[r2SCAN+U] Sr3Ga2O6 (I4/mmm): mean atomic volume = 13.6 Å3/atom
[r2SCAN] CrB-type ThCo: ΔH_f = -0.17 eV/atom
[r2SCAN+rVV10] Bi4CdSe7 (P-3m1): mean atomic volume = 27.9 Å3/atom
[r2SCAN] LaTi2Ir2 (I4/mmm): bulk modulus B = 142 GPa
[r2SCAN] Mg3BiSb (P3m1): bulk modulus B = 43 GPa
[r2SCAN] Gd2Si (I4/mcm): crystal density = 7.31 g cm⁻³, formation energy ΔE_cp relative to the most competing phases = 28 meV per atom, cohesion energy = 4.86 eV/atom, Fermi-level density of states = 0.42 per eV per atom
[r2SCAN] MnFeGa (Pnma): mean atomic volume = 13.2 Å3/atom
[r2SCAN] BaCu8P4 (I4/m), H interstitial (H_{i}): H binding energy (one added atom) = -0.78 eV, partial atomic volume of a single added H atom = 6.7 Å³, difference in total cell magnetic moment (with minus without one interstitial H atom) = 0.00 μ_B